Simulation summary

C interstitial near SiO2 on polar-face 4H-SiC, 1.0 Å into the amorphous SiO2 from interface 1, the Si face, (0001), of 4H-SiC against SiO2, bonded to 1 H + 1 O + 1 Si at charge +2, bonded to 1 O + 3 Si at charge -2; TASK (remark: one site in one model; one charge is only metastable; includes a wider rearrangement of the stack; the same calculation in HSE06 missed its lab check); Et − Ev (-1/-2), 4H-SiC 3.12 eV